Computed values

Crystal, Space group, Case, Theory, Remark, Energy relative to the ferromagnetic start [meV per Mn atom]
Mn2 Sn1, "P-62m, hexagonal", ferromagnetic (0001) sheets with alternating magnetization, vdW-DF-cx, doubtful: it includes the strain energy of another functional's geometry, 5.57
Sc3Mn2PtGe3, Amm2, no spin, r²SCAN+rVV10, doubtful: it includes the strain energy of another functional's geometry, 972.4
Ga1 Li2 Mn1 Se4, "P2/m, monoclinic", ferromagnetic (100) sheets with alternating magnetization, DFT-LDA, doubtful: it includes the strain energy of another functional's geometry, 94.19
Mn2AlSi, I4/mmm, spins alternating (001) planes, RPA@PBEsol, doubtful: it includes the strain energy of another functional's geometry, -15.63